Calculated properties

PS2 (C2) was studied in HSE06+D3(BJ), where its lowest optical phonon at the zone centre (negative if imaginary) equals 41.95 cm⁻¹.
Within DFT (PBEsol), Y2CdSiO6 (R-3) (on the lattice of CdLa2SiO6) is found to have a lowest optical phonon at the zone centre (negative if imaginary) of 109.0 cm⁻¹.
Nb5Hf (Cmmm) was studied in DFT (PBEsol), where its lowest optical phonon at the zone centre (negative if imaginary) equals 92.98 cm⁻¹.
Within HSE06 hybrid DFT, RhBaSbO6 (P312) is found to have a lowest optical phonon at the zone centre (negative if imaginary) of 85.14 cm⁻¹.
Within DFT (PBEsol), Ag4CaP2 (Cmmm) (at 10 GPa) is found to have a lowest optical phonon at the zone centre (negative if imaginary) of 87.80 cm⁻¹.
Fe2CaSi2 (I4/mmm) (+2% uniaxial strain along [100]) was studied in HSE06 hybrid DFT (remark: doubtful), where its lowest optical phonon at the zone centre (negative if imaginary) equals 140.1 cm⁻¹.
Within r2SCAN meta-GGA, GaInBAs3 (Imm2) is found to have a lowest optical phonon at the zone centre (negative if imaginary) of 57.31 cm⁻¹, a mean lattice thermal conductivity at 300 K of 15.77 W/(m K) and a mean lattice thermal conductivity at 300 K with a single isotope of each element of 15.93 W/(m K).
Within PET-OMat-S (machine-learned potential), Sc4SiGeS2 (I-4m2) is found to have a lowest optical phonon at the zone centre (negative if imaginary) of 114.1 cm⁻¹.
Cu2Mg3Sr (P6/mmm) was studied in DFT (PBEsol), where its lowest optical phonon at the zone centre (negative if imaginary) equals 75.96 cm⁻¹.
PbSn3Si2 (Imm2) was studied in DFT-LDA, where its lowest optical phonon at the zone centre (negative if imaginary) equals 39.89 cm⁻¹.
Within r2SCAN meta-GGA, In6CdZn2W3 (Fmmm) (on the lattice of W3Zn2CdAl6) is found to have a lowest optical phonon at the zone centre (negative if imaginary) of 71.00 cm⁻¹.
Within PET-MAD-S 1.6 (machine-learned potential), B4NP2As (Pm) is found to have a lowest optical phonon at the zone centre (negative if imaginary) of 170.8 cm⁻¹.